Q: What does vdW-DF-cx give for CdSn4Se5 [I4]?
A: The computed occupied-unoccupied gap is 0.000 eV.

Task: estimate the PBEsol result for the (1 0 0) SrRuSi3 surface [I4mm] (8.4 Å film).
Answer: WF 3.68 eV

Task: estimate the mTASK result for the neutral zinc self-interstitial in Cd4Zn3S4Se3 [R3m] (42-atom cell).
Answer: computed occupied-unoccupied gap 1.242 eV

Task: estimate the HSE06 result for a sodium dopant on a calcium site in Ca3InO [Pm-3m] (8.33% Na).
Answer: mean density of states in a window of roughly ±0.4 eV centred on EF 0.356 states/eV per atom

Task: estimate the r2SCAN result for a silver dopant on a mercury site in HgZn3Te4 [Pmn21] (1 in 4).
Answer: a 8.715 angstrom, lattice constant b 7.595 angstrom, unit cell dimension c 7.216 angstrom, mean dopant–neighbour distance over the 4 closest atoms 2.770 angstrom and per-atom volume change ΔV/V0 -0.916 %

Q: What does r2SCAN give for a copper dopant on a cobalt site in TaCoAl5 [P4/mmm] (1 in 4)?
A: The substitutional energy is 1.18 eV.

Task: estimate the r2SCAN result for GdCuO2 [P63/mmc].
Answer: maximum local spin moment 6.916 μB

Task: estimate the MACE-MPA-0 (machine-learned potential) result for the (0 0 1) Li2TeS3 surface [P21/c] (7.7 Å film).
Answer: E_surf 0.16 J m-2

Task: estimate the HSEsol result for the (11-20) WMoCrC3 surface [P3m1] (8.5 Å film).
Answer: computed electronic band gap 0.00 eV

Q: What does r2SCAN+SOC give for HfTi2Zn3 [P4/mmm] (remark: doubtful: it includes the strain energy of another functional's geometry)?
A: The heat of formation is -0.23 eV per atom.

Q: What does HSE06 give for a bismuth dopant on an antimony site in Ca2ScSbO6 [P21/c] (1 in 4)?
A: The computed width of the largest electronic gap close to EF is 4.186 eV and the computed occupied-unoccupied gap is 4.186 eV.

Q: What does HSE06 give for a neutral selenium antisite on the magnesium site in MgSe2 [R-3m] (24-atom cell) (remark: doubtful: the cell's symmetry or starting geometry may have kept it from a lower structure)?
A: The computed width of the largest electronic gap close to EF is 0.358 eV and the computed occupied-unoccupied gap is 0.000 eV.

Task: estimate the HSE06 result for a neutral fluorine vacancy (site 3 of 3) in MgCoF5 [C2/c] (28-atom cell, from the pure elements) (remark: not the ground state; doubtful: it includes the strain energy of another functional's geometry).
Answer: energy of formation 2.65 eV

Task: estimate the r2SCAN+SOC result for a neutral Pd vacancy (next to 8 Pd and 4 Pt) in Pt2Pd3 [I4/mmm] (25-atom cell).
Answer: mean density of states in a window of roughly ±0.4 eV centred on EF 1.446 states/eV per atom

Q: What does HSE06 give for the (1 0 0) AgCuZn2 surface [I-4m2] (7.4 Å film) (remark: doubtful: it includes the strain energy of another functional's geometry)?
A: The E_surf is 1.11 J m-2.

Task: estimate the r2SCAN result for the (0 1 0) Cd3Hg2Se2Te3 surface [Cm] (9.0 Å film).
Answer: electron affinity (EA) 4.20 eV

Q: What does PBEsol give for a thin film exposing the (001) face of BaMg2Au (about 13 Å thick (on the ordered crystal's own axes), with Li for the outermost Mg)?
A: The average nearest-neighbor distance is 2.908 angstrom, the z_max − z_min of the atomic positions is 11.31 angstrom and the substituent–host nearest-neighbor distance in the film is 2.766 angstrom.

Task: estimate the BLYP result for a thin film exposing the (100) face of MgHfBi (about 11 Å thick ({110} on the underlying tetragonal axes), with Hg for the outermost Mg).
Answer: WF 3.85 eV

Q: What does PBEsol give for the (1 0 0) V10Mn surface [C2/m] (6.9 Å film)?
A: The computed electronic band gap is 0.00 eV.

Q: What does r2SCAN give for the (1 1 0) YTaN2O surface [Pmc21] (9.0 Å film)?
A: The E_surf is 2.11 J m-2.

Q: What does WC give for the (001) surface of Li2O [Pnma] (14.6 Å film)?
A: The ionization potential is 3.88 eV.

Q: What does PET-OMat-S (machine-learned potential) give for Hf2Co4Ga3 [C2/m]?
A: The heat of formation is -0.41 eV per atom.

Q: What does PBEsol+DMFT give for a neutral C interstitial in WCr2PtN [P4/mmm] (40-atom cell)?
A: The maximum dynamically screened moment of a d shell in the paramagnetic state is 0.778 μB and the largest instantaneous d-shell moment m_inst is 2.157 μB.

Task: estimate the r2SCAN result for a zinc dopant on a rhodium site in Ba6RhPd2Au [R3] (1 in 4).
Answer: a 7.993 angstrom, unit cell dimension c 21.51 angstrom, mean dopant–neighbour distance over the 7 closest atoms 3.252 angstrom and per-atom volume change ΔV/V0 1.409 %

Task: estimate the vdW-DF2 result for a neutral Al vacancy (next to 1 As and 3 Sb) in In2Al2AsSb3 [P3m1] (32-atom cell) (remark: doubtful: the moment doesn't fit the electron count, so bands are partly filled on this k-mesh).
Answer: cell spin magnetic moment 0.527 μB and maximum local spin moment 0.041 μB

Task: estimate the MS-PBEl result for Y substituting for La in LaTiPO [P4/nmm] (1 in 8).
Answer: mean density of states in a window of roughly ±0.4 eV centred on EF 0.442 states/eV per atom

Q: What does HSE06 give for the (1 0 1) Ta5Pd surface [P4/mmm] (12.4 Å film)?
A: The computed electronic band gap is 0.00 eV.

Task: estimate the PBEsol result for a neutral germanium antisite on the phosphorus site in Fr2GeP2 [Ibam] (30-atom cell, from the pure elements).
Answer: energy of formation 1.19 eV

Q: What does optB88-vdW give for Ti substituting for In (6-fold site) in brownmillerite Sr2In2O5 [Ima2] (1 in 8) (remark: doubtful: it includes the strain energy of another functional's geometry)?
A: The substitutional energy is -4.65 eV.

Task: estimate the rVV10 result for TiSnSe4 [P-1].
Answer: mean density of states in a window of roughly ±0.4 eV centred on EF 0.437 states/eV per atom

Task: estimate the rev-vdW-DF2 result for a neutral lanthanum vacancy (site 1 of 2) in La2ScZrAs4 [P2/m] (32-atom cell).
Answer: mean density of states in a window of roughly ±0.4 eV centred on EF 0.217 states/eV per atom

Q: What does HSE06 give for a neutral selenium vacancy (site 4 of 5) in a sheet of Ga6Se5S (36-atom cell, from the pure elements) (remark: doubtful: it includes the strain energy of another functional's geometry)?
A: The energy of formation is 2.99 eV.